Q: What does HSE06 give for a CaH6O16S4(011) slab (P-1, no. 2) (top layer O (out of SO3), then H, SO2 (out of SO3) and O, from the bulk band edges)?
A: The E_vac − E_CBM is 1.99 eV.

Task: estimate the r2SCAN result for a tetragonal NbO4Y(112) slab (I41/a, no. 88) (top layer O, then 2 O, from the bulk band edges).
Answer: E_vac − E_CBM 3.35 eV